Crystal	Symmetry	Method	N(E) within ~0.4 eV of E$_{F}$ [states/eV per atom]
trigonal V$_{7}$Ti$_{5}$	P$\bar{3}$m1	HISS	1.261